Calculated properties

When the (010) surface of FePd5 (Cmmm) (11.4 Å film) is calculated with HSE06, the density of states within about 0.2 eV of the Fermi energy is 0.446 states/eV per atom, the spin polarisation in the vicinity of the Fermi level is -67.44 % and the highest spin magnetic moment among all atomic sites is 3.844 Bohr magnetons.
When the hexagonal Pd2ZrSb (10-10) surface (P63/mmc) (film 11.5 angstroms in thickness) is calculated with HSE06, the density of states within about 0.2 eV of the Fermi energy is 0.216 states/eV per atom.
We ran WC on the (10-10) surface of NbAu2 (P6/mmm) (16.0 Å film) and found that its density of states within about 0.2 eV of the Fermi energy is 0.718 states/eV per atom.
When the orthorhombic Ir2LaSrGe4 (010) surface (Amm2) (film 8.8 angstroms in thickness) is calculated with optB88-vdW, the density of states within about 0.2 eV of the Fermi energy is 0.623 states/eV per atom.
When tetragonal Nb2Hf3C3N2 (I4/mmm) is calculated with HSEsol, the density of states within about 0.2 eV of the Fermi energy is 0.270 states/eV per atom.
When the (101) surface of RhPd5 (P4/mmm) (5.3 Å film) is calculated with r²SCAN, the density of states within about 0.2 eV of the Fermi energy is 1.967 states/eV per atom.
We ran r²SCAN on the (100) surface of Ti2Si (I4/mcm) (9.1 Å film) and found that its density of states within about 0.2 eV of the Fermi energy is 0.795 states/eV per atom.
We ran HSE06 on the monoclinic Nb8TaTi2 (110) surface (C2/m) (film 8.6 angstroms in thickness) and found that its density of states within about 0.2 eV of the Fermi energy is 0.953 states/eV per atom.